First-principles data

According to GGA-PBEsol, the (010) face of titanium aluminum silicide (Ti₂AlSi₃) (Amm2) (3.6 Å film) has an E_surf of 2.2 J/m². According to r2SCAN+D4, a sheet of Bi3SbTe6 (Cm) (2 layers) has an electron effective mass of 0.10 m_0. According to GGA-PBE, hexagonal CW(11-20) surface (4.4 Å film) has a density of states N(E) averaged over approximately E_F ± 0.2 eV of 0.769 states/eV per atom. At the r2SCAN+rVV10 level, ordered Mg₀.₅Zn₀.₅O(11-20) surface (P3m1) (4.9 Å film) shows a conduction band minimum below the vacuum level of 3.3 eV. According to HSE06@PBE, Na₂PS₃(110) surface (C2/m) (11.1 Å film) has a theoretical band gap E_g of 4.0 eV. At the SCAN level, a neutral tungsten-on-zirconium antisite defect (W_{Zr}) in ZrW₂ intermetallic (Fd-3m) (24-atom cell) shows a density of states N(E) averaged over approximately E_F ± 0.4 eV of 0.472 states/eV per atom. At the DFT-LDA level, ordered W₀.₅Mo₀.₅(010) surface (Cmmm) (8.9 Å film) shows a vacuum work function of 5.0 eV. According to DFT-LDA, silicon-site aluminum (Al_{Si}) (site 2 of 2) in ordered Ge₀.₅Si₂.₅N₄ (I-4) (20% Al) has a net spin magnetic moment per cell of 1 Bohr magnetons and a highest spin moment of any atom of 0.149 Bohr magnetons.